Calculated properties

CdZn4Se5 in #119, same cell size and shape as PbZn4Se5 | MS2 | effective mass of electrons 0.10 mₑ
K3ClBr2 in #164 | PBEsol | bulk modulus K 16 GPa
Rh8Cu in #139 | GFN1-xTB (tight binding) | atomic volume 14.2 Å^3/atom
CoNi in #166 | r2SCAN+SOC (remark: doubtful: it includes the strain energy of another functional's geometry) | energy per atom referenced to the P4/mmm structure 24.03 meV/atom
D022 TiAl3 in #139 | HSE06 | formation enthalpy -0.45 eV/atom; vs observed: formation enthalpy = -149.6 kJ/mol, or -0.38763 eV/atom (from fcc Al and alpha-Ti)
Ag6AsPO8 in #146, (10-10) plane strained biaxially by -4.5% | evGW0@r2SCAN (remark: doubtful: the cells may differ in a second way, such as a distortion that only some of them made, so their differences needn't come from the stated change) | calculated minimum direct band gap 1.735 eV
NaMgSbCl6 in P312 | LDA | calculated minimum direct band gap 3.158 eV
CaMgTi4O8 in #38 | MACE-MPA-0 (machine-learned potential) | atomic volume 10.6 Å^3/atom
WP in #194 | HSE06 | density of states N(E) averaged over approximately E_F ± 0.2 eV 0.685 states/eV per atom | average electron speed at the Fermi level 4.806 10⁵ m/s
C4H6I2N2Zn in Cmcm, at 2 GPa | r2SCAN+D3(BJ) (remark: without LO-TO splitting) | highest phonon wavenumber at q = 0 (without LO–TO splitting) 3181 cm-1
Sn4Se5S3 in #6 | vdW-DF2 | Hill-averaged shear modulus G_H 13.35 GPa | VRH Young's modulus 34.05 GPa | VRH Poisson's ratio 0.275
YNi2Ge in P63/mmc | PBEsol | formation enthalpy -0.64 eV/atom